- Ga2AlIn2As5 (R3m, No. 160): r2SCAN calculated lowest direct bandgap 0.461 eV
- K3LuBrCl5 (P1, No. 1), on the lattice of Rb3LuBrCl5: HSE06 calculated lowest direct bandgap 5.914 eV
- beta-vanadium(V) oxide, +2.4% biaxial strain in the (001) plane: r²SCAN+rVV10 E_strain 10.09 meV per atom, mean in-plane stress σ_∥ (positive = tensile) 5.699 GPa
- Mo3Co3Al2 (R32), at 12 GPa: HSE06 atomic volume 12.4 Å³/atom